First-principles data

C2H10N2O12S4Zn3 [#15]
functional: r2SCAN+rVV10
mean Bader charge (N): -1.14 e
mean Bader charge (H): 0.34 e
mean Bader charge (Zn): 1.38 e
mean Bader charge (C): 0.31 e
mean Bader charge (S): 2.61 e
mean Bader charge (O): -1.36 e